Simulation summary

## monoclinic magnesium zinc oxide (Mg4Zn3O7) in Cm
PBEsol results
distance from magnesium to the closest atom in its first coordination shell: 2.093 Å
longest center-to-vertex distance in the Mg coordination polyhedron: 2.119 Å

## monoclinic magnesium tin oxide (MgSn2O3) in P21/m
PBE+D3(BJ) results
distance from magnesium to the closest atom in its first coordination shell: 1.986 Å
longest center-to-vertex distance in the Mg coordination polyhedron: 2.030 Å